Simulation summary

crystal, system, theory, remark, Cl-Ge bond distance [Å], Cl(surface)-Ga(adsorbate) bond distance [Å]
Si0.5Ge0.5(100)-2×1 with 1 ML of Cl (one on every dimer atom), "surface Cl atom (bonded to Ge, and to Ga of the adsorbate; 0.2 Å above the adsorbate-free surface's top heavy atom) beside reacted GaMe3 (split into C2H6ClGa (with Cl from the slab, on Cl) and CH3 (on Ge)), adsorbed at a surface density of 0.82 × 10¹⁴ per cm²", r2SCAN+rVV10, one random arrangement of the alloy; other products may be lower, 2.26, 2.54